Computed values

r²SCAN+rVV10 run on Cu(111) (clean surface), tetrakis(dimethylamido)hafnium adsorbed on a full inhibitor layer of 2,2,6,6-tetramethyl-3,5-heptanedione (enol) (bound by Hthd → C11H19O2* + ½ H2; 1.3 per nm²), less one molecule per cell,, cell footprint 1.48 nm² finished: shortest distance from the molecule's N to the surface's Cu = 2.11 Å, shortest distance from the molecule's Hf to the surface's Cu = 2.81 Å, height of the precursor's Hf above the undisturbed layer's top heavy atom = -2.5 Å, net Bader charge of the adsorbed molecule = 0.07 e